First-principles data

Compound	System	Theory	Bader charge of Cu (ground state) [e]	Bader charge of Cu (with the core hole, counting its charge) [e]
pristine Cu(111)	surface Cu atom (bonded to 9 Cu, and to S of the adsorbate; 0.1 Å above the adsorbate-free surface's top heavy atom) beside intact adsorbed MeSH, coverage 1.14 per nm²	r2SCAN on r2SCAN+rVV10 geometries	0.09	0.59